DFT results

At the PBEsol ΔSCF on r²SCAN+rVV10 geometries level, an F atom (bonded to Mo, and to Ti of the surface; accepting an H bond from O; one of 3 alike) of intact adsorbed MoF6 on (111) surface of TiN with a full oxygen overlayer where the next nitrogen layer would lie and hydrogen on every third oxygen atom (surface concentration Γ = 1.08 nm⁻²) (remark: its lab check passed, but had no case like this; an idealized termination; may be in another magnetic state; a bond of the surface opens) shows a F 1s BE (vs. E$_F$, one-point calibration to experiment) of 684.77 eV.